DFT results

| Formula | System | Theory | Remark | Result |
|---|---|---|---|---|
| α-cristobalite SiO2(101) with single silanols (one OH per surface Si) at 4.9 per nm² | reaction O-Mo(NtBu)2(NMe2)* + H2O → O-Mo(NtBu)(NHtBu)(NMe2)(OH)* (addition across a double bond; following O-H* + Mo(NtBu)2(NMe2)2 → O-Mo(NtBu)2(NMe2)* + HNMe2; the grafted Mo is bonded to one O of the surface), 1.63 nm² cell | transition-state theory on r2SCAN+rVV10 | not checked against measurements | log10 of the rate constant of crossing the barrier in s⁻¹ (from the adsorbed state, 400 °C) 9.6 |
| 2×1-reconstructed Ge(100) with each dimer atom terminated by one H | reaction Ge-H* + ZnEt2 → Ge-Et* + ZnHEt (ligand's swap with surface hydrogen), 1.28 nm² cell | transition-state theory on r2SCAN+rVV10 | not checked against measurements | log10 of the rate constant of crossing the barrier in s⁻¹ (from the adsorbed state, 100 °C) -5.7; log10 of the rate constant of crossing the barrier in s⁻¹ (from the adsorbed state, 200 °C) -2.0; log10 of the rate constant of crossing the barrier in s⁻¹ (from the adsorbed state, 300 °C) 0.5; log10 of the rate constant of crossing the barrier in s⁻¹ (from the adsorbed state, 400 °C) 2.2 |
| chlorine-passivated (2×1) reconstruction of the germanium (001) surface, outside the reaction site | reaction I* + H* → HI(g) (recombinative desorption) at the two atoms of one dimer (Ge-I and Sn-H), 2.56 nm² cell | transition-state theory on HSE06-D3(BJ)//r2SCAN+rVV10 | r2SCAN+rVV10 missed its lab check on barriers; the products lie above the transition state | log10 of the rate constant of crossing the barrier in s⁻¹ (300 °C) 2.6; log10 of the rate constant of crossing the barrier in s⁻¹ (400 °C) 4.1; log10 of the rate constant of crossing the barrier in s⁻¹ (500 °C) 5.3 |
| adsorbate-free W(110) | reaction C5H5* → C5H4* + H* (ligand's decomposition on a metal; following CpH → C5H5* + H), 1.13 nm² cell | transition-state theory on rev-vdW-DF2//r2SCAN+rVV10 | - | log10 of the rate constant of crossing the barrier in s⁻¹ (100 °C) 3.1; log10 of the rate constant of crossing the barrier in s⁻¹ (200 °C) 5.3; log10 of the rate constant of crossing the barrier in s⁻¹ (300 °C) 6.8; log10 of the rate constant of crossing the barrier in s⁻¹ (400 °C) 7.8 |
| fluorinated anatase TiO2(101) surface bearing 10.3 F per nm² | ligand transfer F* + AlCl(CH3)2 → CH3* + AlFCl(CH3), which hands CH3 to a top Ti atom (originally bonded to 4 O and 2 F), 1.16 nm² cell | transition-state theory on HSE06-D3(BJ)//r2SCAN+rVV10 | r2SCAN+rVV10 missed its lab check on barriers; a higher saddle may lie on the way; its electronic state is in doubt; the path was followed in a higher electronic state; the products lie above the transition state | log10 of the rate constant of crossing the barrier in s⁻¹ (from the adsorbed state, 150 °C) 4.9; log10 of the rate constant of crossing the barrier in s⁻¹ (from the adsorbed state, 250 °C) 6.0; log10 of the rate constant of crossing the barrier in s⁻¹ (from the adsorbed state, 350 °C) 6.8 |
| (0001)-oriented beta-Si3N4 with surface concentrations of 6.0 NH2/nm2 and 6.0 NH/nm2 | reaction N-H* + SiH3(NsBu2) → N-SiH3* + HNsBu2 (first ligand exchange; NsBu2 = di-sec-butylamido), 1.50 nm² cell | transition-state theory on rev-vdW-DF2//r2SCAN+rVV10 | r2SCAN+rVV10 missed its lab check on barriers | log10 of the rate constant of crossing the barrier in s⁻¹ (from the adsorbed state, 100 °C) -3.9; log10 of the rate constant of crossing the barrier in s⁻¹ (from the adsorbed state, 200 °C) -0.5; log10 of the rate constant of crossing the barrier in s⁻¹ (from the adsorbed state, 300 °C) 1.8; log10 of the rate constant of crossing the barrier in s⁻¹ (from the adsorbed state, 400 °C) 3.3 |
| adsorbate-free Al(111) | reaction NH3 → NH2* + H* (dissociative adsorption), 1.10 nm² cell | transition-state theory on RPBE//r2SCAN+rVV10 | r2SCAN+rVV10 missed its lab check on barriers | log10 of the rate constant of crossing the barrier in s⁻¹ (from the adsorbed state, 300 °C) 2.5; log10 of the rate constant of crossing the barrier in s⁻¹ (from the adsorbed state, 400 °C) 4.1 |
| adsorbate-free Ag(111) | reaction ZnEt2 → ZnEt* + Et* (dissociative adsorption), 1.15 nm² cell | transition-state theory on rev-vdW-DF2//r2SCAN+rVV10 | r2SCAN+rVV10 missed its lab check on barriers | log10 of the rate constant of crossing the barrier in s⁻¹ (from the adsorbed state, 400 °C) 10.2 |
| AlN(0001) surface with spectator H adatoms away from the reaction site | reaction NH3(g) + C2H5* → NH2* + C2H6(g) (exchange with a surface group; the molecule's H atom bonds to the surface group's C atom, and the rest of the molecule stays on the surface) at a surface Al atom, H on three top atoms in four, a neighbouring Al bears H, 1.00 nm² cell | transition-state theory on rev-vdW-DF2//r2SCAN+rVV10 | not checked against measurements; a higher saddle may lie on the way; the barrier may be largely the molecule's release from another site | log10 of the rate constant of crossing the barrier in s⁻¹ (from the adsorbed state, 1100 °C) 8.6; log10 of the rate constant of crossing the barrier in s⁻¹ (from the adsorbed state, 1350 °C) 9.3; log10 of the rate constant of crossing the barrier in s⁻¹ (from the adsorbed state, 1600 °C) 9.8 |
| amorphous Si2N2O with 1.7 NH2, 3.4 OH and 3.4 NH per nm² | etch step (*NH)2(*O)SiF + HF(g) + NH3(g) → (*NH)2SiF2 + *OH + NH3(g) (HF breaking the Si-O back bond, with NH3 as the proton's relay), at the Si that starts bonded to F at 1.59, O at 1.64, N at 1.69 and N at 1.71 Å, whose 1.64 Å bond breaks, 1.18 nm² cell | transition-state theory on r2SCAN+rVV10 | this method missed its lab check on barriers; a proton is already shared or passed in the adsorbed state; its edge-sharing tetrahedra may be unusually reactive; one patch of a glass that a learned potential made; one site of one small amorphous model; the surface is metastable, as it has a lower form | log10 of the rate constant of crossing the barrier in s⁻¹ (from the adsorbed state, 25 °C) -8.8; log10 of the rate constant of crossing the barrier in s⁻¹ (from the adsorbed state, 250 °C) 0.0; log10 of the rate constant of crossing the barrier in s⁻¹ (from the adsorbed state, 600 °C) 4.7 |
| hydroxylated α-Al2O3(0001), with 15.3 bridging OH per nm² | reaction O-H* + Ti(OMe)4 → O-Ti(OMe)3* + MeOH (first ligand exchange), 1.37 nm² cell | transition-state theory on rev-vdW-DF2//r2SCAN+rVV10 | r2SCAN+rVV10 missed its lab check on barriers; a higher saddle may lie on the way | log10 of the rate constant of crossing the barrier in s⁻¹ (from the adsorbed state, 100 °C) 5.2; log10 of the rate constant of crossing the barrier in s⁻¹ (from the adsorbed state, 200 °C) 6.6; log10 of the rate constant of crossing the barrier in s⁻¹ (from the adsorbed state, 300 °C) 7.6; log10 of the rate constant of crossing the barrier in s⁻¹ (from the adsorbed state, 400 °C) 8.2 |
| hydroxylated rutile SnO2(110) with 4.7 on-top OH and 4.7 bridging OH per square nanometre | reaction O-Ga(NMe2)2* + H2O → O-Ga(NMe2)(OH)* + HNMe2 (co-reactant's ligand exchange; following O-H* + Ga(NMe2)3 → O-Ga(NMe2)2* + HNMe2; the grafted Ga is bonded to one O and one OH of the surface), 1.29 nm² cell | transition-state theory on HSE06-D3(BJ)//r2SCAN+rVV10 | r2SCAN+rVV10 missed its lab check on barriers; a barrierless path may exist; a structure isn't fully relaxed; charge probably enters the slab's conduction band, so it's sensitive to the k-mesh and method; sensitive to the slab's thickness; the products lie above the transition state; the reference surface relaxed to a lower form; the starting surface has a lower form; the surface rearranged as it relaxed | log10 of the rate constant of crossing the barrier in s⁻¹ (from the adsorbed state, 100 °C) 7.9; log10 of the rate constant of crossing the barrier in s⁻¹ (from the adsorbed state, 200 °C) 8.9; log10 of the rate constant of crossing the barrier in s⁻¹ (from the adsorbed state, 300 °C) 9.5; log10 of the rate constant of crossing the barrier in s⁻¹ (from the adsorbed state, 400 °C) 10.0 |
| Si0.5Ge0.5(100), with OH on each dimer's Si and H on its Ge, on alternate sides of the row | reaction O-H* + ZnEt2 → O-ZnEt* + C2H6 (first ligand exchange), 1.22 nm² cell | transition-state theory on HSE06-D3(BJ)//r2SCAN+rVV10 | r2SCAN+rVV10 missed its lab check on barriers; one random arrangement of the alloy | log10 of the rate constant of crossing the barrier in s⁻¹ (from the adsorbed state, 300 °C) 6.2; log10 of the rate constant of crossing the barrier in s⁻¹ (from the adsorbed state, 400 °C) 7.2 |
| InF3(01-12) | ligand transfer F* + AlCl(CH3)2 → Cl* + AlF(CH3)2, which hands Cl to a top In atom (originally bonded to 6 F; already with 1 Cl in place of as many F), 1.17 nm² cell | transition-state theory on RPBE//r2SCAN+rVV10 | r2SCAN+rVV10 missed its lab check on barriers; a barrierless path may exist; a higher saddle may lie on the way; a lower path may exist; other bonds change too; the barrier may be largely the molecule's release from another site | log10 of the rate constant of crossing the barrier in s⁻¹ (from the adsorbed state, 150 °C) -10.1; log10 of the rate constant of crossing the barrier in s⁻¹ (from the adsorbed state, 250 °C) -5.8; log10 of the rate constant of crossing the barrier in s⁻¹ (from the adsorbed state, 350 °C) -2.9 |
| monoclinic HfO2(001) bearing 7.6 bridging OH per nm² (hydroxylated) | reaction O-H* + O-Mg(C5H5)* → (O)2Mg* + CpH (later ligand exchange; following O-H* + MgCp2 → O-Mg(C5H5)* + CpH; the grafted Mg is bonded to two O and one OH of the surface), 1.06 nm² cell | transition-state theory on rev-vdW-DF2//r2SCAN+rVV10 | r2SCAN+rVV10 missed its lab check on barriers; the products lie above the transition state | log10 of the rate constant of crossing the barrier in s⁻¹ (100 °C) -2.4; log10 of the rate constant of crossing the barrier in s⁻¹ (200 °C) 0.8; log10 of the rate constant of crossing the barrier in s⁻¹ (300 °C) 2.8; log10 of the rate constant of crossing the barrier in s⁻¹ (400 °C) 4.3 |
| hydroxylated β-Ga2O3(010) with 5.8 terminal and 5.8 bridging OH/nm² | reaction OH* + phenol → OPh* + H2O (surface group's replacement), 1.37 nm² cell | transition-state theory on rev-vdW-DF2//r2SCAN+rVV10 | not checked against measurements; the barrier may be largely the molecule's release from another site; the products lie above the transition state | log10 of the rate constant of crossing the barrier in s⁻¹ (from the adsorbed state, 100 °C) 6.7; log10 of the rate constant of crossing the barrier in s⁻¹ (from the adsorbed state, 200 °C) 8.0; log10 of the rate constant of crossing the barrier in s⁻¹ (from the adsorbed state, 300 °C) 8.8; log10 of the rate constant of crossing the barrier in s⁻¹ (from the adsorbed state, 400 °C) 9.5 |
| 4H-SiC(0001) with bilayer-height steps and H termination away from the reaction site | reaction SiH3* + H* → SiH2* + H2(g) (elimination from an adsorbed fragment; the group's H leaves with the other site's H) at an atom of a step's edge and a top atom bonded to it (C-SiH3 and Si-H), 2.62 nm² cell | transition-state theory on rev-vdW-DF2//r2SCAN+rVV10 | not checked against measurements | log10 of the rate constant of crossing the barrier in s⁻¹ (from the start of the path, 1100 °C) 2.7; log10 of the rate constant of crossing the barrier in s⁻¹ (from the start of the path, 1350 °C) 4.4; log10 of the rate constant of crossing the barrier in s⁻¹ (from the start of the path, 1600 °C) 5.7 |
| monoclinic ZrO2(001) bearing 7.5 bridging OH per nm² (hydroxylated) | reaction O-H* + TaCl5 → O-TaCl4* + HCl (first ligand exchange), 1.07 nm² cell | transition-state theory on r2SCAN+rVV10 | this method missed its lab check on barriers; a higher saddle may lie on the way; a lower path may exist; the products lie above the transition state; the saddle may be that of another motion | log10 of the rate constant of crossing the barrier in s⁻¹ (from an intermediate, 100 °C) -5.2; log10 of the rate constant of crossing the barrier in s⁻¹ (from an intermediate, 200 °C) -1.2; log10 of the rate constant of crossing the barrier in s⁻¹ (from an intermediate, 300 °C) 1.5; log10 of the rate constant of crossing the barrier in s⁻¹ (from an intermediate, 400 °C) 3.4 |
| Ru(10-10) with 1.1 Cl per nm² on its terrace | etch step *RuCl3 + *Cl → RuCl4(g) (the Ru is an adatom, and takes Cl from the terrace), 0.92 nm² cell | transition-state theory on RPBE//r2SCAN+rVV10 | not checked against measurements; its electronic state is in doubt; r2SCAN+rVV10's magnetism here may be an artefact; the products lie above the transition state | log10 of the rate constant of crossing the barrier in s⁻¹ (25 °C) 3.5; log10 of the rate constant of crossing the barrier in s⁻¹ (250 °C) 7.4; log10 of the rate constant of crossing the barrier in s⁻¹ (600 °C) 9.5 |
| clean InN(10-10) | reaction Ga(C2H5)3(g) → Ga(C2H5)2* + C2H5* (dissociative adsorption; Ga(C2H5)2 goes to the N atom and C2H5 to the In atom) at two bonded surface atoms (bare In and bare N), 1.61 nm² cell | transition-state theory on rev-vdW-DF2//r2SCAN+rVV10 | r2SCAN+rVV10 missed its lab check on barriers | log10 of the rate constant of crossing the barrier in s⁻¹ (from the adsorbed state, 400 °C) 11.8; log10 of the rate constant of crossing the barrier in s⁻¹ (from the adsorbed state, 550 °C) 11.9; log10 of the rate constant of crossing the barrier in s⁻¹ (from the adsorbed state, 700 °C) 12.0 |
| otherwise clean GaSb(110) surface | reaction Ga(C2H5)2* → GaC2H5* + H* + C2H4(g) (β-hydride elimination; the group's β H atom goes to a surface Ga atom that is three or more bonds from its site) at two bonded surface atoms (Ga-H and Sb-Ga(C2H5)2), 1.58 nm² cell | transition-state theory on ωB97M-V//r2SCAN+rVV10 | not checked against measurements | log10 of the rate constant of crossing the barrier in s⁻¹ (400 °C) 1.3; log10 of the rate constant of crossing the barrier in s⁻¹ (550 °C) 3.4; log10 of the rate constant of crossing the barrier in s⁻¹ (700 °C) 4.9 |
| LaF3(0001) surface | ligand transfer F* + Ga(NMe2)3 → NMe2* + GaF(NMe2)2, which hands NMe2 to a top La atom (originally bonded to 9 F), 1.33 nm² cell | transition-state theory on ωB97M-V//r2SCAN+rVV10 | r2SCAN+rVV10 missed its lab check on barriers; a higher saddle may lie on the way; a lower path may exist; the products lie above the transition state | log10 of the rate constant of crossing the barrier in s⁻¹ (from the adsorbed state, 150 °C) -7.2; log10 of the rate constant of crossing the barrier in s⁻¹ (from the adsorbed state, 250 °C) -3.3; log10 of the rate constant of crossing the barrier in s⁻¹ (from the adsorbed state, 350 °C) -0.6 |
| adsorbate-free Cu(111) | reaction Cl* + SiH3* → SiH3Cl (ligand's removal by a reducing agent's fragment; following SiH3Cl → SiH3* + Cl*; the grafted Si is bonded to three Cu of the surface), 0.88 nm² cell | transition-state theory on RPBE//r2SCAN+rVV10 | not checked against measurements; a lower path may exist | log10 of the rate constant of crossing the barrier in s⁻¹ (100 °C) -0.1; log10 of the rate constant of crossing the barrier in s⁻¹ (200 °C) 2.4; log10 of the rate constant of crossing the barrier in s⁻¹ (300 °C) 4.1; log10 of the rate constant of crossing the barrier in s⁻¹ (400 °C) 5.2 |
| clean (2×1)-reconstructed Si0.75Ge0.25(001) under −1.0% epitaxial strain, matched to Si | reaction Bi (adatom) + Si (top layer) → Bi (top layer) + Si (adatom) (an adatom's exchange into the top layer), 2.36 nm² cell | transition-state theory on RPBE//r2SCAN+rVV10 | not checked against measurements; one random arrangement of the alloy | log10 of the rate constant of crossing the barrier in s⁻¹ (400 °C) 3.7; log10 of the rate constant of crossing the barrier in s⁻¹ (600 °C) 5.9; log10 of the rate constant of crossing the barrier in s⁻¹ (800 °C) 7.2; log10 of the rate constant of crossing the barrier in s⁻¹ (1000 °C) 8.2 |
| bare wurtzite ZnO(10-10) | reaction NH3 → NH2* + H* (dissociative adsorption), 1.34 nm² cell | transition-state theory on RPBE//r2SCAN+rVV10 | r2SCAN+rVV10 missed its lab check on barriers | log10 of the rate constant of crossing the barrier in s⁻¹ (from the adsorbed state, 100 °C) 3.5; log10 of the rate constant of crossing the barrier in s⁻¹ (from the adsorbed state, 200 °C) 5.5; log10 of the rate constant of crossing the barrier in s⁻¹ (from the adsorbed state, 300 °C) 6.8; log10 of the rate constant of crossing the barrier in s⁻¹ (from the adsorbed state, 400 °C) 7.8 |
| hydroxylated hexagonal-phase La2O3 (0001) (OH coverage = 10.0 nm⁻²) | reaction O-H* + Ta(NMe2)5 → O-Ta(NMe2)4* + HNMe2 (first ligand exchange), 1.20 nm² cell | transition-state theory on r2SCAN+rVV10 | this method missed its lab check on barriers | log10 of the rate constant of crossing the barrier in s⁻¹ (from the adsorbed state, 100 °C) 10.6; log10 of the rate constant of crossing the barrier in s⁻¹ (from the adsorbed state, 200 °C) 11.1; log10 of the rate constant of crossing the barrier in s⁻¹ (from the adsorbed state, 300 °C) 11.4; log10 of the rate constant of crossing the barrier in s⁻¹ (from the adsorbed state, 400 °C) 11.6 |
| otherwise clean GaAs(110) surface | reaction CH3* + H* → CH4(g) (recombinative desorption) at two bonded surface atoms (Ga-CH3 and Sb-H), 1.35 nm² cell | transition-state theory on rev-vdW-DF2//r2SCAN+rVV10 | r2SCAN+rVV10 missed its lab check on barriers | log10 of the rate constant of crossing the barrier in s⁻¹ (400 °C) 4.6; log10 of the rate constant of crossing the barrier in s⁻¹ (550 °C) 6.1; log10 of the rate constant of crossing the barrier in s⁻¹ (700 °C) 7.2 |
| hydroxylated bixbyite Y2O3(111) with 3.1 bridging OH/nm² | reaction O-H* + WF6 → O-WF5* + HF (first ligand exchange), 1.94 nm² cell | transition-state theory on r2SCAN+rVV10 | this method missed its lab check on barriers; a higher saddle may lie on the way; a more strongly bound state lies off this path; other bonds change too | log10 of the rate constant of crossing the barrier in s⁻¹ (from the adsorbed state, 100 °C) -7.8; log10 of the rate constant of crossing the barrier in s⁻¹ (from the adsorbed state, 200 °C) -3.5; log10 of the rate constant of crossing the barrier in s⁻¹ (from the adsorbed state, 300 °C) -0.7; log10 of the rate constant of crossing the barrier in s⁻¹ (from the adsorbed state, 400 °C) 1.2 |
| otherwise clean InP(111)A-2×2 | reaction CH3* + H* → CH4(g) (recombinative desorption) at two bonded surface atoms (In-CH3 and P-H), 1.80 nm² cell | transition-state theory on ωB97M-V//r2SCAN+rVV10 | r2SCAN+rVV10 missed its lab check on barriers; a higher saddle may lie on the way | log10 of the rate constant of crossing the barrier in s⁻¹ (400 °C) -1.2; log10 of the rate constant of crossing the barrier in s⁻¹ (550 °C) 1.4; log10 of the rate constant of crossing the barrier in s⁻¹ (700 °C) 3.2 |
| H-covered In0.25Ga0.75N(0001) | reaction H* + H* → H2(g) (recombinative desorption) at two neighbouring top atoms (Ga-H and Ga-H), H on three top atoms in four, 1.11 nm² cell | transition-state theory on r2SCAN+rVV10 | this method missed its lab check on barriers; one random arrangement of the alloy | log10 of the rate constant of crossing the barrier in s⁻¹ (700 °C) 2.2; log10 of the rate constant of crossing the barrier in s⁻¹ (900 °C) 4.4; log10 of the rate constant of crossing the barrier in s⁻¹ (1100 °C) 5.9 |
| (110) RuAl with 4.0 F nm⁻² on its terrace | etch step *RuF2 + *F → RuF3(g) (the Ru is an adatom, and takes F from the terrace), 1.00 nm² cell | transition-state theory on RPBE//r2SCAN+rVV10 | not checked against measurements; a higher saddle may lie on the way; its electronic state is in doubt; r2SCAN+rVV10's magnetism here may be an artefact; the products lie above the transition state | log10 of the rate constant of crossing the barrier in s⁻¹ (25 °C) -2.2; log10 of the rate constant of crossing the barrier in s⁻¹ (250 °C) 4.3; log10 of the rate constant of crossing the barrier in s⁻¹ (600 °C) 7.8 |
| Si(001) 2x1 (rest of the surface covered with H) | reaction Ga(CH3)2* + H* → GaCH3* + CH4(g) (elimination from an adsorbed fragment; the group's CH3 leaves with the other site's H, and its Ga atom bonds to that site) at the two atoms of one dimer (Si-Ga(CH3)2 and Si-H), 2.36 nm² cell | transition-state theory on rev-vdW-DF2//r2SCAN+rVV10 | not checked against measurements | log10 of the rate constant of crossing the barrier in s⁻¹ (400 °C) -0.8; log10 of the rate constant of crossing the barrier in s⁻¹ (600 °C) 2.3; log10 of the rate constant of crossing the barrier in s⁻¹ (800 °C) 4.2; log10 of the rate constant of crossing the barrier in s⁻¹ (1000 °C) 5.6 |